MgBi₂ in I4/mmm; r2SCAN+rVV10; D(EF): 0.42 per eV per atom
MnCo3Zn in Cmcm; r2SCAN; D(EF): 0.64 per eV per atom
Sc6AsP3S2 in C2/m; r2SCAN; D(EF): 0.28 per eV per atom
Ta2Ni9Au in P4/mmm; r2SCAN; D(EF): 0.25 per eV per atom
Pt₂Si₃ in P6₃/mmc; r2SCAN; D(EF): 0.24 per eV per atom
Pb₂CdPtO₆ in Cmmm; r2SCAN; D(EF): 0.12 per eV per atom
Ag₂TaF₈ in C2/m; r2SCAN+rVV10; D(EF): 0.11 per eV per atom
HfCo₄Sn in F4̄3m; r2SCAN; D(EF): 1.05 per eV per atom
Ca₄Cu₃In in Pmm2; r2SCAN; D(EF): 0.61 per eV per atom
InSbSe₄ in P2/m; r2SCAN+rVV10; D(EF): 0.10 per eV per atom
Ta₁₂V in R3̄m; r2SCAN; D(EF): 0.75 per eV per atom
Au₃SiBi in Pmn2₁; r2SCAN; D(EF): 0.21 per eV per atom